| Crystal | System | Theory | Remark | Bader charge on the kicked Si atom before the kick [e] | Average QTAIM charge of the Si atoms directly bonded to it before the impulse [e] |
|---|---|---|---|---|---|
| H-passivated Si(111) (initially one H per top-layer Si) with HCl added at a coverage of 2.6 nm⁻² | recoil ejection of Si from the surface, kick along the outward normal to the Si atom and not to its ligands, which has 1 Si-Si and 3 Si-Cl bonds to the surface or its ligands and lies 0.82 Å below the highest atom, 1.15 nm² cell at 0 K | r²SCAN | Bader's method divides the host's own bonds unreliably | 1.85 | 0.08 |